KLiO (space group P4/nmm, no. 129) was studied in DFT (PBEsol), where its enthalpy of formation equals -1.46 eV per atom.
Within HSE06 hybrid DFT, AlPtW (space group P4/nmm, no. 129) (remark: doubtful: it includes the strain energy of another functional's geometry) is found to have an enthalpy of formation of -0.38 eV per atom.
Within r2SCAN meta-GGA, F4HgSr (space group P4/nmm, no. 129) ((2+2) SL) is found to have an enthalpy of formation of -2.93 eV per atom.
Within HSE06 hybrid DFT, ordered Hf0.5Ti0.5Nb4 (space group Cmmm, no. 65) is found to have an enthalpy of formation of 0.06 eV per atom.
Al3Ru2 (space group P-3m1, no. 164) was studied in r2SCAN meta-GGA, where its enthalpy of formation equals -0.49 eV per atom.
Within RPA@r2SCAN, AlCrH6 (space group R-3, no. 148) is found to have an enthalpy of formation of 0.09 eV per atom.
Within MS-B86bl, Mn3NPt (space group P-4m2, no. 115) is found to have an enthalpy of formation of -0.52 eV per atom.
Within DFT (PBEsol), KS2Sc (space group P-3m1, no. 164) is found to have an enthalpy of formation of -1.77 eV per atom.